Simulation summary

We ran HSEsol on a neutral Sc-site vacancy (next to 1 S and 5 Se) in ordered Sc₂S₀.₅Se₂.₅ (C2/m) (30-atom supercell) and found that its density of states within about 0.4 eV of the Fermi level is 0.098 states/eV per atom. When LaZnSi (I-4m2) is calculated with SOGGA, the density of states within about 0.4 eV of the Fermi level is 0.556 states/eV per atom. When Rh₂Pd₇ (P-31m) is calculated with OFR2, the density of states within about 0.4 eV of the Fermi level is 1.742 states/eV per atom. When In on the Al site (site 1 of 3) in PtCuAl₆ (P4/mmm) (1 out of 24) is calculated with PBEsol, the density of states within about 0.4 eV of the Fermi level is 0.361 states/eV per atom. When V₂MoFe (P4/mmm) is calculated with LDA, the density of states within about 0.4 eV of the Fermi level is 0.924 states/eV per atom. We ran rVV10 on P substituting for Si (site 4 of 5) in Mo2Si5C7 (R3m) (20% P) and found that its density of states within about 0.4 eV of the Fermi level is 0.281 states/eV per atom. We ran MS1 on a neutral Ga-site vacancy (12-fold site) in AgGa₄Al₃ (P-1) (32-atom supercell) and found that its density of states within about 0.4 eV of the Fermi level is 0.387 states/eV per atom. When Pt₂Cu₄Al₉ (R3) is calculated with HSE06, the density of states within about 0.4 eV of the Fermi level is 0.187 states/eV per atom. When a neutral Ir antisite on the Y site (5-fold site) in Y₅Ir₃ (Cc) (32-atom supercell) is calculated with r²SCAN, the density of states within about 0.4 eV of the Fermi level is 0.571 states/eV per atom. We ran r²SCAN-L on TaW₃S₃Se₅ (Pm) and found that its density of states within about 0.4 eV of the Fermi level is 0.297 states/eV per atom. When As on the S site (site 3 of 4) in Hf₃NbS₈ (P-3m1) (1 out of 24) is calculated with optB88-vdW, the density of states within about 0.4 eV of the Fermi level is 0.342 states/eV per atom. When Ge on the Si site in ZrPd₂Si₂ (I4/mmm) (1 out of 10) is calculated with HSE06, the density of states within about 0.4 eV of the Fermi level is 0.387 states/eV per atom.